Calculations on LiBiS (space group P21/m) with DFT-PBEsol yield a computed electronic band gap of 0.0 eV. Calculations on a neutral vacant tellurium site in Zn₂CdSTe₂ (space group I-4m2, #119) (30-atom cell, μi = μi(pure element)) with DFT-PBEsol yield an E_form of 2.0 eV. Calculations on S substituting for O (site 7 of 8) in SrZrP2O8 (space group P-1) (1 in 32) with DFT-HSE06 yield a substitution energy E_sub of 3.7 eV. Calculations on a neutral magnesium self-interstitial in Zn₃MgSe₃Te (space group P3m1, #156) (32 atoms per supercell) with DFT-HSE06 yield a computed largest gap near EF of 0.950 eV and a computed gap between the highest occupied and lowest unoccupied levels of 0.950 eV. Calculations on a neutral vacant strontium site (16-fold site) in Pt₃Sr (space group R-3m, #166) (36-atom simulation cell, Pt-rich chemical potentials) with r²SCAN+D3(BJ)-ATM yield an E_form of 0.4 eV. With WC, we obtain for Ti₄Hf₃N₇ (space group I4mm, #107) an average DOS within approximately ±0.4 eV of the Fermi level of 0.395 states/eV per atom. With DFT-PBEsol, we obtain for Mo₂ZrO₈ (space group C2/m, #12) a median ħω of optical transitions of 6.153 eV. Calculations on the (11-20) surface of YAu2In (space group P63/mmc) (9.4 Å film) with r²SCAN+SOC (remark: doubtful: it includes the strain energy of another functional's geometry) yield a surface energy of 1.1 J m-2. Calculations on a neutral hydrogen interstitial defect in TlKCl₂ (space group R-3m, #166) (28 atoms per supercell) with mBJ yield a net μ_spin per cell of 1 μB. With DFT-PBEsol, we obtain for Al₂ZnPt₃Zr₃ (010) (space group Amm2, #38) (slab thickness = 12.2 Å) an electron work function of 4.1 eV. With DFT-PBEsol, we obtain for a (100) thin film of AuPd (thickness ≈ 9 Å, indexed as {0001} in the underlying hexagonal cell, Hg substituted for the outermost Au) (remark: doubtful: the cells may differ in a second way, such as a distortion that only some of them made, so their differences needn't come from the stated change) an average DOS within approximately ±0.2 eV of the Fermi level of 0.590 states/eV per atom. With PET-OMAD-S (machine-learned potential), we obtain for a neutral hafnium-on-gold antisite defect in AuNbHf (space group P4/nmm, #129) (24-atom cell, μi = μi(pure element)) an E_form of 1.6 eV. Calculations on ScPtGe (space group Pnma) with HSE03 yield a computed electronic band gap of 0.0 eV. With DFT-PBEsol, we obtain for Zr₃HfN₄ (space group P4/mmm, #123) a volume per atom of 12 Å³ per atom. With DFT-PBEsol, we obtain for a neutral lithium interstitial defect in GaCuSiSe₄ (space group I-4, #82) (35-atom cell, μi = μi(pure element)) an E_form of -0.2 eV. With DFT-r2SCAN, we obtain for selenium on the oxygen site (2-fold site) in AuAsO₃ (space group C2/m, #12) (1-in-24 replacement) a computed gap between the highest occupied and lowest unoccupied levels of 0.000 eV. Calculations on a neutral chromium-on-strontium antisite defect in CrSrF₄ (space group I4/mcm, #140) (24 atoms per supercell) with DFT-HSE06 yield a computed largest gap near EF of 3.710 eV, a computed gap between the highest occupied and lowest unoccupied levels of 3.710 eV, a net μ_spin per cell of 20 μB and a maximum site-projected spin moment of 3.423 μB. With DFT-HSE06, we obtain for Mo₄V (010) (space group C2/m, #12) (slab thickness = 8.7 Å) an average DOS within approximately ±0.2 eV of the Fermi level of 0.596 states/eV per atom. With mBEEF, we obtain for a (110) thin film of Rh₄Ir (approximately 8 Å thick, {210} in cubic notation, with cobalt replacing the outermost rhodium) a net magnetic moment μ of 0.5 μB per atom. Calculations on a neutral vacant ruthenium site (site 1 of 2) in Ru₆WV (space group P-6m2, #187) (24-atom cell, μi = μi(pure element)) with DFT-HSE06 (remark: doubtful: it includes the strain energy of another functional's geometry) yield an E_form of 2.3 eV. Calculations on ZrCuAl (space group P31m) with DFT-r2SCAN yield a lattice parameter a of 6.574 Å and a lattice constant c of 3.967 Å. Calculations on Nb₄Ta (001) (space group I4/m, #87) (slab thickness = 4.9 Å) with DFT-r2SCAN yield an average DOS within approximately ±0.2 eV of the Fermi level of 0.844 states/eV per atom. With DFT (LDA), we obtain for ZnCaSiGeN₄ (space group I-4, #82) a heat of formation of -1.2 eV per atom. With DFT-PBEsol, we obtain for a neutral Cs vacancy (next to 2 As, 4 Ca, 4 Cs and 4 P) in Cs2Ca2PAs (space group P4mm) (48-atom cell) (remark: doubtful) a net μ_spin per cell of 0.445 μB and a maximum site-projected spin moment of 0.037 μB.